{"formula": "chalcopyrite AgGaSe2", "sg": "I-42d", "xc": "PET-OMat-S (machine-learned potential)", "B0 [GPa]": 50, "experiment": "bulk modulus 65 GPa (chalcopyrite)"}
{"formula": "Ba3SnHf2O9", "sg": "P4/mmm", "xc": "GGA-PBEsol", "B0 [GPa]": 164}
{"formula": "Co-Au-Sn compound Co5AuSn2", "sg": "Amm2", "xc": "PET-OMat-S (machine-learned potential)", "B0 [GPa]": 139}
{"formula": "ordered Sn0.125Si0.875C", "sg": "R3m", "xc": "PET-OMAD-S (machine-learned potential)", "B0 [GPa]": 199}
{"formula": "L12 NbZn3", "xc": "r²SCAN", "B0 [GPa]": 135}
{"formula": "Mg2Zn3O5", "sg": "Cm", "xc": "rigid-ion Morse (force field)", "B0 [GPa]": 139}
{"formula": "copper aluminum tin oxide (CuAlSn2O6)", "sg": "R3", "xc": "MACE-MPA-0 (machine-learned potential)", "B0 [GPa]": 166}
{"formula": "In-Au-Sn compound In2Au3Sn2", "sg": "C2/m", "xc": "PET-OMat-S (machine-learned potential)", "remark": "doubtful: it relaxed to a cell whose proportions differ from the given one's by over 8%", "B0 [GPa]": 51}
{"formula": "K2Li2GeSe4", "sg": "Fddd", "xc": "GGA-PBE", "B0 [GPa]": 23}
{"formula": "fcc cobalt", "xc": "GGA-PBE", "B0 [GPa]": 214, "experiment": "bulk modulus 187 GPa (fcc)"}
{"formula": "Ta-W-Mo-Cu compound TaWMo3Cu", "sg": "R3m", "xc": "MACE-MPA-0 (machine-learned potential)", "B0 [GPa]": 243}
{"formula": "3R-tungsten disulfide", "xc": "DFT-LDA", "B0 [GPa]": 73, "experiment": "WS2 (P63/mmc): bulk modulus 61 GPa"}
{"formula": "Na3AsS3", "sg": "R3c", "xc": "SevenNet-0 (machine-learned potential)", "B0 [GPa]": 20}
{"formula": "Ag2AsO3F", "sg": "C2/c", "xc": "GGA-PBEsol", "B0 [GPa]": 47}
{"formula": "sodium thioarsenate", "sg": "I-43m", "xc": "DFT-LDA", "B0 [GPa]": 31}
{"formula": "Al3PAs2", "sg": "C222", "xc": "GFN1-xTB (tight binding)", "B0 [GPa]": 69}